Computed values

According to DLPNO-CCSD(T)/CBS//B3LYP-D4 plus ωB97M-V/SMD solvation, aq. H2O2 oxidation of Ga(OH)2(H2O)-PH2 (Ga-P bond, GaP cluster model) (non-concerted oxidation, 1 mol dm⁻³ etchant, no further explicit water molecules) (remark: this method missed its lab check; includes the metal's uptake of water; the metal may hold too few waters) has a relative Gibbs energy of the post-reaction complex (25 °C, separated reactants as zero) of -360.8 kJ mol⁻¹.